Computed values

[DFT (r2SCAN)] Ca10ZnCdO12 (C2/m): formation energy referenced to the P2/m phases of Ca5ZnO6 and Ca5CdO6 = 1.834 meV per atom